First-principles data

We ran r2SCAN on a Ga atom (bonded to 4 O; 3.12 Å from the defect) at interstitial H (charge +1; as a hydroxyl; nearest metals Ga at 2.4 Å, Ga at 2.6 Å, Zn at 2.6 Å, Zn at 2.9 Å and Ga at 3.0 Å) in amorphous InGaZnO4 of low density (5.53 g/cm³) (remark: not checked against measurements; a learned potential made the glass; without the cell's charged background, about 0.2 eV higher per unit of positive charge; with the core hole its sign may differ) and found that its initial-state Ga 1s binding energy relative to the average for gallium in the defect-free film is 0.45 eV and its initial-state ΔBE(Ga 1s) vs. the same atom without the defect is 0.13 eV.